compound & space group & method & color coordinate L* & a* & color parameter b* & CIELAB chroma C* \\
\hline
CrSeS & R3m & r2SCAN+rVV10 & 64 & -5 & -10 & 11 \\